Calculated properties

According to PW91, a (11-20) slab of Pb₂SSe [R-3m, no. 166] (film thickness 4.2 Å) (remark: doubtful: it includes the strain energy of another functional's geometry) has a surface energy of 0.2 J/m2.

According to DFT (PBE), SiTeS [I2₁2₁2₁, no. 24] has a longitudinal speed of sound in a polycrystal of 3.215 km/s, a transverse speed of sound in a polycrystal of 1.958 km/s and an elastic Debye temperature of 208.6 K.

At the DFT (PBE) level, NbTaLi₂O₆ [R3, no. 146] shows a volume of 11 Å³/atom.

According to PET-OMAD-S (machine-learned potential), Sn substituting for Ga (site 1 of 4) in Ga4Al4As3Sb5 [P1] (1 in 8) has a substitution energy of 0.5 eV.

At the DFT (PBE) level, a (10-10) slab of AgLi [P6₃/mmc, no. 194] (film thickness 5.1 Å) shows a mean distance to the nearest neighbour of 2.722 Å, a distance between the film's outermost nuclei of 4.465 Å and a shortest distance between two atoms of 2.699 Å.

According to DFT (PBE), the (010) surface of Pt2Mo-type VNi2 [Immm] (8.9 Å film) has a mean distance to the nearest neighbour of 2.495 Å, a distance between the film's outermost nuclei of 7.133 Å and a shortest distance between two atoms of 2.461 Å.

At the DFT-LDA level, PtSnS₄ [P2/m, no. 10] shows a mean electron effective mass of 0.46 m_e.

According to PET-OMAD-S+D3(BJ) (machine-learned potential), Cd₄SeS₃ [P-43m, no. 215] has an elastic Debye temperature of 193.3 K.

At the DFT (r2SCAN) level, a (010) slab of Al₂CuCo [Cmmm, no. 65] (film thickness 5.6 Å) shows a density of states within about 0.2 eV of the Fermi level of 0.736 states/eV per atom.

At the DFT (PBE) level, Mo₂NbTaP₄ [Amm2, no. 38] (remark: doubtful: it relaxed to a cell whose proportions differ from the given one's by over 8%) shows a density of states within about 0.4 eV of the Fermi level of 0.438 states/eV per atom.

At the PBE+D3(BJ) level, a neutral tellurium self-interstitial (Teᵢ) in rhombohedral antimony tritelluride (35-atom supercell at +3% equibiaxial strain parallel to (0001), Te-rich growth conditions) shows a formation energy of 2.0 eV.

According to PET-OMat-S (machine-learned potential), a (010) slab of SnPbS₂ [Amm2, no. 38] (film thickness 4.1 Å) has a surface energy of 0.2 J/m2.

At the RPBE level, a (11-20) slab of CuPt-ordered Ga₂AsSb (film thickness 8.3 Å) shows an electron affinity of 3.8 eV.

At the LAK level, a (001) slab of MgNaAs [P4/nmm, no. 129] (film thickness 14.2 Å) shows an electron affinity of 1.5 eV.

According to DFT (PBEsol), a (11-20) slab of BAlNP [R3m, no. 160] (film thickness 7.9 Å) has an ionization energy of 5.2 eV.

According to DFT (PBEsol), a (11-20) slab of NbHfCN [R3m, no. 160] (film thickness 9.5 Å) has a work function of 3.4 eV.